DFT results

| Formula | Space group | Case | Method | Remark | ω_max(Γ) [cm⁻¹] |
|---|---|---|---|---|---|
| monoclinic Y₂Ge₂O₇ | C2/m, #12 | +1% equibiaxial strain in (001) | CHGNet 0.3.0+D3(BJ) (machine-learned potential) | without LO-TO splitting | 876 |
| tetragonal SrRhGe₃ | I4mm, #107 | at 2.5 GPa | PBEsol | without LO-TO splitting | 258 |